Computed values

alpha-alumina, $\mathrm{N_{O}}$–$\mathrm{Vac_{Al}}$ pair, defect charge -3, electron spin 1/2, point symmetry ~C1 / PBEsol on HSE06 geometries / net spin on all the Al atoms: 0.01 electrons / net spin on all the N atoms: 0.82 electrons / net spin on all the O atoms: 0.16 electrons